| crystal | space group | case | method | remark | result |
|---|---|---|---|---|---|
| Si(100)-(2×1), with one F on each dimer atom | - | Zr atom (in C9H17N2Zr; bonded to 2 N and 5 C, and to 2 F of the surface) of reacted ZrCp(NMe2)3 (split into C9H17FN2Zr (with F from the slab, on F) and C2H6N (on Si)), coverage 0.85 per nm² | r2SCAN ΔSCF on r2SCAN+rVV10 geometries | not checked against measurements; other products may be lower; less sure for a transition metal in a compound | Zr 3d5/2 core-level binding-energy shift relative to Zr bonded to 3 N and 5 C in gaseous ZrCp(NMe2)3 0.98 eV; initial-state part of the Zr 3d5/2 shift (relative to Zr bonded to 3 N and 5 C in gaseous ZrCp(NMe2)3) 1.80 eV; final-state (screening) part of the Zr 3d5/2 shift (relative to Zr bonded to 3 N and 5 C in gaseous ZrCp(NMe2)3) -0.82 eV |
| the reaction Ru(CH2CHCH2)2(cod)* → Ru(CH2CHCH2)(CH2CCH2)(cod)* + H* on Ru(0001) precovered with 7.5 NH per nm² | - | 1.59 nm² cell, cod: 1,5-cyclooctadiene | harmonic transition-state theory on rev-vdW-DF2 | this method missed its lab check on clean surfaces' barriers; the layer has a lower arrangement that the search missed; any barrier to entering the layer is left out; may be too fast, as any rise to the separated fragments isn't counted | log10 of the reactive sticking probability at 300 °C, assuming no blocking by the layer -1.4 |
| amorphous mixed oxide of indium, gallium and zinc in the atomic proportions 3:1:1 | - | In atom (bonded to 4 O; to 5 O without the defect; 2.54 Å from the defect) at an O vacancy (charge +2; the missing O was bonded to 3 In; nearest metals In at 2.4 Å, In at 2.5 Å, In at 3.0 Å, Zn at 3.1 Å and In at 3.2 Å) | LAK on r2SCAN geometries | such values missed their lab check, which had only other elements; a learned potential made the glass | ¹¹⁵In nuclear quadrupole coupling constant (C_Q) 198 MHz |
| InN (P63mc) with S on 6.25% of the N sites (2.0×10²¹ cm⁻³) | - | periodic array of neutral dopants, at the undoped r2SCAN lattice, no spin-orbit coupling | r2SCAN | the same calculation in HSE06 missed its lab check | Burstein–Moss shift of the undoped host at the same electron concentration in the rigid-band approximation 2.332 eV; optical effective mass of the undoped host in the rigid-band approximation at the same electron concentration 0.576 mₑ; unscreened intraband plasma energy ħω_p of the dopant-free host with the Fermi level rigidly shifted to the same electron density 2.19 eV |
| α-cristobalite SiO2(101) with 4.9 single silanols per nm² | - | band of the O-H stretch of weakly hydrogen-bonded OH bonded to Si (one mode per cell) at the reacting site after the step Y-O-H* + HfCl4 → Y-O-HfCl3* + HCl (earlier: YCp3 binds at O-H and loses Cp as CpH, then H2O replaces the grafted group's Cp with OH, releasing CpH (twice)), 1.6 nm² cell | PBEsol | not checked against measurements; another conformer than in r2SCAN+rVV10; one OH had gained or lost an atom beforehand, which the equation doesn't show; the product may have lower forms; rough, from few k-points | integrated IR absorption intensity per cell, summed over both in-plane polarisations 310 km/mol |
| amorphous mixed oxide of indium, gallium and zinc in the atomic proportions 1:1:2 | - | Zn atom (bonded to 4 O at 1.92 to 2.00 Å), pristine structure from quench run 8 | LAK on r2SCAN geometries | such values missed their lab check; a learned potential made the glass; the sign means little, as η is near 1 | C_Q (e²qQ/h) of ⁶⁷Zn 14.1 MHz |
| subsurface interstitial Cl under the Si-terminated PtSi(011) surface | - | axes b < a < c, 1.3 Cl atoms/nm², most stable site 2.37 to 4.73 Å deep | rev-vdW-DF2 | this method missed its lab check on pure metals; metastable, as a structure with a displaced host atom lies lower | ΔE$_{abs}$ = E(host + Cl) + ½ E(H$_2$, gas) − E(host) − E(HCl, gas) 5.02 eV; energy with respect to surface-adsorbed Cl 6.57 eV |
| the aqueous cleavage of the Si-C bond of SiF3-C≡CH (a cluster model of a low-k film, as made or after a plasma) by acid hydrolysis with H3O⁺ | - | 3 further explicit waters, etchant at 1 mol/L, associative path | B3LYP-D4/C-PCM | this method missed its lab check; probably too high, as the hydronium must stay beside the bond | Gibbs free energy increase at 25 °C between the two points that define the ωB97M-V barrier 127.7 kJ/mol |
| Au | Fm-3m | Zn on Au's site at the coherent twin boundary on (111), relative to its site in the bulk | r2SCAN (VASP) | not checked against measurements | segregation energy in a hexagonally stacked layer 0.0 Å from the fault centre -0.010 eV; E$_{seg}$ (cubic stacking, 2.4 Å from the fault midplane) -0.004 eV; E$_{seg}$ (cubic stacking, 4.8 Å from the fault midplane) -0.004 eV |
| Pd_Si in CsCl-type RuSi(110) (Ru/Si termination, site depth 4.2 Å) | - | - | rev-vdW-DF2 | this method missed its lab check on pure metals | substitution energy E$_{sub}$ (Pd on the Si site, elemental solid reference states) 2.25 eV |
| ScAl | #221 | vacancy-mediated Na diffusion, on the Sc sublattice, in a pair with one Sc vacancy | optB86b-vdW on r2SCAN geometries | the same calculation in r2SCAN missed its lab check; the whole cell distorts, so it may depend on the cell's size; an upper bound | E$_a$ for diffusion at constant c$_v$ 1.63 eV |
| otherwise H-covered Ge(001)-2×1 | - | reaction AsCl3(g) → AsCl2* + Cl* (dissociative adsorption) at the two atoms of one dimer (bare Ge and bare Ge), 2.56 nm² cell | r2SCAN+rVV10 | - | As–Ge distance for the bond formed in the reaction, in the product 2.50 angstrom; Cl–Ge distance for the bond formed in the reaction, in the product 2.20 angstrom |
| monoclinic zirconium(IV) oxide | - | (Ca$_{Zr}$ + F$_{O}$) complex, charge 0, spin 1/2, on the O site with 3 Zr at a mean 2.09 Å, about C1 symmetry, nucleus: Zr with 7 O at 1.99 to 2.35 Å, 2.14 Å from the atom with the most spin | HSE06 | this charge is never the stable one | quadrupole interaction constant eQV_zz/h for zirconium-91 -41.0 MHz; nuclear quadrupole coupling asymmetry η 0.11; integrated spin magnetization in the atom's Voronoi volume -0.013 electrons; s-projected spin magnetization within the atom's PAW sphere -0.003 electrons; atomic d spin population ρ$_d$ (PAW sphere) -0.011 electrons |
| Rh(Me-amd)(CO)2 adsorbed on Rh(111) precovered with 10.2 O per nm² | - | 1.57 nm² cell, Me-amd: N,N'-dimethylacetamidinate | optB88-vdW//rev-vdW-DF2 | the same calculation in rev-vdW-DF2 missed its lab check on clean surfaces; a ligand is bound by another atom than usual | change in adsorption energy relative to the clean surface (positive = weaker binding) 1.56 eV |
| near-interfacial nitrogen vacancy in the SiO$_2$/GaN(1$\bar{1}$00) system | - | 0.5 Å into the GaN from interface 1, at a site bonded to 3 Ga + 1 Si, Fermi level at the VBM of GaN, against N2 molecules | HSE06 | one site in one model; includes a wider rearrangement of the stack; the carrier is trapped on other atoms nearby; not checked against measurements | formation energy (q = 0) 3.85 eV |
| amorphous indium gallium oxide with an atomic In:Ga ratio of 1:1 | - | O atom (bonded to 4 In; 3.07 Å from the defect) at an O vacancy (charge +2; the missing O was bonded to 2 In and 1 Ga; nearest metals In at 2.3 Å, In at 2.4 Å, Ga at 3.3 Å, In at 3.4 Å and In at 3.6 Å) | r2SCAN | such values missed their lab check; a learned potential made the glass | C_Q(¹⁷O) -1.75 MHz; asymmetry parameter of the nuclear quadrupole interaction 0.85 |